Calculated properties

clean Mo(110), surface Mo atom (bonded to 10 Mo, and to Al of the adsorbate; 0.1 Å below the adsorbate-free surface's top heavy atom) beside the adsorbed product of the step AlHMe2 → AlMe2* + H*, at a coverage of 0.89/nm² by r2SCAN ΔSCF on r2SCAN+rVV10 geometries (remark: its lab check passed, but had no case like this; the product may have lower forms) -> binding energy of the Mo 3d5/2 photoemission line (zero at the Fermi level, calibrated using one measured line) 227.48 eV, Mo 3d5/2 relative binding energy (substrate line set to zero) -0.42 eV, initial-state Mo 3d5/2 chemical shift referenced to the substrate signal -0.34 eV, Mo 3d5/2 core-level shift from the substrate line (final-state part only) -0.08 eV
gas-phase reaction SiHCl3 + Si(CH3)3(N(CH3)2) → SiCl3N(CH3)2 + SiH(CH3)3 by ωB97X-D3(BJ) -> length of the newly formed Si–N bond in the first product 1.68 Å, Si-N Mayer BO (bond formed, product 1) 1.27, Hirshfeld partial charge on the Si atom of the first product 0.38 e, Si–H internuclear separation for the new bond in the second-listed product 1.49 Å, Mayer bond order between the newly bonded Si and H atoms in the second product 0.94, Hirshfeld charge on Si in the second product 0.36 e